| Compound | System | Theory | Remark | Initial-state ΔBE(Zn 1s) vs. the Zn mean in the defect-free film [eV] | Initial-state Zn 1s core-level shift (CLS) from the same atom's binding energy in the pristine structure [eV] |
|---|---|---|---|---|---|
| amorphous In-Ga-Zn oxide (In:Ga:Zn = 1:1:2) | Zn atom (bonded to 4 O; 3.50 Å from the defect) at an O vacancy holding one H (charge +1; as H on metal; the missing O was bonded to 2 In and 2 Zn; nearest metals Zn at 1.7 Å, In at 2.2 Å, In at 2.5 Å, Zn at 2.7 Å and Ga at 3.2 Å) | r²SCAN | not checked against measurements; a learned potential made the glass; without the cell's charged background, about 0.2 eV higher per unit of positive charge; with the core hole its sign may differ | 0.06 | 0.13 |
| amorphous In-Zn-O with In:Zn = 1:5 | Zn atom (bonded to 4 O; 3.24 Å from the defect) at an O vacancy holding one H (charge +1; as H on metal; the missing O was bonded to 2 In and 2 Zn; nearest metals Zn at 2.0 Å, Zn at 2.0 Å, In at 2.2 Å, In at 2.9 Å and Zn at 3.2 Å) | r²SCAN | not checked against measurements; a learned potential made the glass; without the cell's charged background, about 0.2 eV higher per unit of positive charge; with the core hole its sign may differ | 0.25 | -0.23 |
| non-crystalline In–Ga–Zn oxide with [In]:[Ga]:[Zn] = 1:3:2 | Zn atom (bonded to 4 O; 2.59 Å from the defect) at an O vacancy (charge 0; the missing O was bonded to 3 Ga; nearest metals Ga at 1.6 Å, Ga at 2.5 Å, Zn at 2.6 Å, Ga at 2.6 Å and Ga at 3.3 Å) | r²SCAN | not checked against measurements; a learned potential made the glass; with the core hole its sign may differ | -0.02 | 0.39 |
| amorphous Ga-Zn-O with Ga:Zn = 1:1 | Zn atom (bonded to 5 O; 3.57 Å from the defect) at an O vacancy holding one H (charge -1; as H on metal; the missing O was bonded to 1 Ga and 2 Zn; nearest metals Zn at 1.5 Å, Zn at 2.1 Å, Ga at 2.7 Å, Ga at 2.9 Å and Ga at 3.4 Å) | r²SCAN | not checked against measurements; a learned potential made the glass; metals trap two of the electrons; without the cell's charged background, about 0.2 eV higher per unit of positive charge; with the core hole its sign may differ | -0.12 | 0.01 |
| amorphous Ga-Zn-O with Ga:Zn = 1:5 | Zn atom (bonded to 4 O; 3.77 Å from the defect) at an O vacancy holding two H (charge +2; as one H on metal and a hydroxyl; the missing O was bonded to 4 Zn; nearest metals Zn at 1.9 Å, Zn at 1.9 Å, Zn at 2.3 Å, Zn at 2.9 Å and Zn at 3.1 Å) | r²SCAN | not checked against measurements; a learned potential made the glass; without the cell's charged background, about 0.2 eV higher per unit of positive charge; with the core hole its sign may differ | 0.18 | 0.01 |
| amorphous In-Ga-Zn oxide (In:Ga:Zn = 1:2:1) | Zn atom (bonded to 4 O; 3.96 Å from the defect) at an O vacancy (charge +2; the missing O was bonded to 1 In, 1 Ga and 1 Zn; nearest metals Zn at 2.5 Å, In at 2.8 Å, Ga at 2.9 Å, Ga at 3.2 Å and Zn at 3.3 Å) | r²SCAN | not checked against measurements; a learned potential made the glass; without the cell's charged background, about 0.2 eV higher per unit of positive charge; with the core hole its sign may differ | 0.08 | 0.02 |
| non-crystalline In–Ga–Zn oxide with [In]:[Ga]:[Zn] = 1:3:6 | Zn atom (bonded to 4 O; 3.76 Å from the defect) at an O vacancy (charge +2; the missing O was bonded to 1 Ga and 3 Zn; nearest metals Zn at 2.0 Å, Zn at 2.1 Å, Zn at 2.1 Å, Ga at 2.5 Å and Zn at 3.2 Å) | r²SCAN | not checked against measurements; a learned potential made the glass; without the cell's charged background, about 0.2 eV higher per unit of positive charge; with the core hole its sign may differ | 0.23 | 0.30 |
| amorphous Ga-Zn-O with Ga:Zn = 1:2 | Zn atom (bonded to 4 O; 1.91 Å from the defect) at an O vacancy (charge 0; the missing O was bonded to 4 Zn; nearest metals Zn at 1.5 Å, Zn at 1.6 Å, Zn at 1.9 Å, Zn at 2.2 Å and Zn at 3.1 Å) | r²SCAN | not checked against measurements; a learned potential made the glass; with the core hole its sign may differ | 0.56 | 0.78 |
| amorphous In-Zn-O with In:Zn = 1:1 | Zn atom (bonded to 4 O; to 5 O without the defect; 2.55 Å from the defect) at an O vacancy holding one H (charge +1; as H on metal; the missing O was bonded to 2 In and 2 Zn; nearest metals Zn at 1.9 Å, In at 2.1 Å, Zn at 2.6 Å, In at 3.0 Å and In at 3.6 Å) | r²SCAN | not checked against measurements; a learned potential made the glass; without the cell's charged background, about 0.2 eV higher per unit of positive charge; with the core hole its sign may differ | 0.32 | 0.17 |
| non-crystalline In–Ga–Zn oxide with [In]:[Ga]:[Zn] = 1:4:1 | Zn atom (bonded to 5 O; 3.61 Å from the defect) at an O vacancy (charge 0; the missing O was bonded to 2 Ga and 1 Zn; nearest metals Ga at 1.5 Å, Ga at 1.6 Å, Zn at 2.2 Å, Zn at 3.6 Å and Zn at 3.6 Å) | r²SCAN | not checked against measurements; a learned potential made the glass; with the core hole its sign may differ | 0.18 | -0.01 |